Calculated properties

Within r²SCAN, LuNpO$_4$ [P4/mmm] is found to have an electron band mass of 2.10 m_e.
BaAg$_2$GeSe$_3$S [Cm] was studied in r²SCAN+rVV10, where its electron band mass equals 0.19 m_e.
Within r²SCAN+rVV10, BaGaSbS$_4$ [P2$_1$/m] is found to have an electron band mass of 1.20 m_e.
Sc$_2$ZrMoO$_8$ [Cmmm] was studied in r²SCAN, where its electron band mass equals 1.70 m_e.
Within r²SCAN, NaBa$_3$Y$_3$Si$_6$O$_{20}$ [Ama2] is found to have an electron band mass of 0.53 m_e.
Tl$_2$AgBr$_2$Cl [Cmc2$_1$] was studied in r²SCAN+rVV10, where its electron band mass equals 0.57 m_e.
Within r²SCAN, KC$_4$O$_2$F$_2$ [P2/c] is found to have an electron band mass of 1.60 m_e.
Sb$_4$O$_7$ [P-1] was studied in r²SCAN, where its electron band mass equals 1.00 m_e.